According to r2SCAN, an In atom (bonded to 5 O; to 6 O without the defect; 2.27 Å from the defect) at an O vacancy (charge +2; the missing O was bonded to 2 In and 1 Ga; nearest metals Ga at 2.1 Å, In at 2.2 Å, In at 2.3 Å, In at 3.1 Å and Zn at 3.4 Å) in a-InGaZnO (In:Ga:Zn = 3:1:1) (remark: not checked against measurements; a learned potential made the glass; without the cell's charged background, about 0.2 eV higher per unit of positive charge; with the core hole its sign may differ) has an initial-state In 1s binding-energy shift (relative to its element's mean in the defect-free film) of -0.14 eV and an initial-state In 1s binding-energy shift (relative to the same atom without the defect) of 0.19 eV.